[r2SCAN+rVV10] orthorhombic LiSrBi (Pnma): net magnetic moment = 0.00 μB/atom
[DFT (LDA)] tetragonal BaZn2WN4 (I-42m): net magnetic moment = 0.00 μB/atom
[DFT-r2SCAN] orthorhombic BaCaZr2O6 (Imm2): net magnetic moment = 0.00 μB/atom
[DFT-r2SCAN] monoclinic CaLu2S4 (C2/m): net magnetic moment = 0.00 μB/atom
[DFT-r2SCAN] tetragonal Ba2Mg2Hg (I4/mmm): net magnetic moment = 0.00 μB/atom
[DFT-PBEsol] Ti2CrFe4Be (P4/mmm): net magnetic moment = 0.00 μB/atom
[DFT-r2SCAN] hexagonal SrRh6SiSb3 (P-6m2): net magnetic moment = 0.00 μB/atom
[DFT-r2SCAN] CeNiZn (P-62m): net magnetic moment = 0.15 μB/atom
[r2SCAN+rVV10] InGa3AsP3 (Amm2): net magnetic moment = 0.00 μB/atom
[DFT-PBEsol] tetragonal CaWO4 (I41/a): net magnetic moment = 0.00 μB/atom
[r2SCAN+rVV10] monoclinic Ag3I5 (C2): net magnetic moment = 0.00 μB/atom
[r2SCAN+D4] hexagonal BiAlTe3 (P63mc): net magnetic moment = 0.00 μB/atom